## YNi₂B₂C (I4/mmm)
PBE+rVV10L results
DOS within ~0.2 eV of EF: 0.493 states/eV per atom

## (112̄0)-oriented PbSiGe₂ surface (R3m), 10.6 Å thick film
LDA results
DOS within ~0.2 eV of EF: 0.345 states/eV per atom

## NiCu4Al5 (Cm)
r2SCAN results
DOS within ~0.2 eV of EF: 0.227 states/eV per atom

## (112̄0)-oriented LiOsO₃ surface (R3̄c), 5.1 Å thick film
PBE results
DOS within ~0.2 eV of EF: 0.632 states/eV per atom